Calculated properties

Within rVV10, trigonal InGa₇Se₆S₂ (P3m1, #156) (uniaxially strained by +2% along [11-20]) is found to have a strain energy per atom of 2.273 meV atom⁻¹ and a uniaxial stress σ (positive in tension) of 1.390 GPa.